DFT results

Within ωB97M-V//r²SCAN+rVV10, the reaction Sc* + WCl6(g) → [1 W in Sc's place, with 3 Cl adsorbed]* + ScCl3(g) at a top Sc atom (originally bonded to 5 O) on bare bixbyite Sc2O3(111) (1.67 nm² cell) (remark: not checked against measurements) is found to have a reaction energy ΔE of the surface conversion of -5.98 eV. The reaction Al* + SnCl4(g) → [1 Sn in Al's place, with 1 Cl adsorbed]* + AlCl3(g) at a top Al atom (originally bonded to 3 O) on α-Al₂O₃ (0001), clean surface (1.37 nm² surface cell) was studied in r²SCAN+rVV10 (remark: not checked against measurements), where its reaction energy ΔE of the surface conversion equals 0.58 eV.